DFT results

The Ti-B pair (Ti on Al's site and interstitial B) in Al (Fm-3m) (108-site supercell, 2.18 Å apart, sharing 4 host neighbours, B beside 5 Al) was studied in r²SCAN, where its d_min(B-Al) equals 2.05 Å.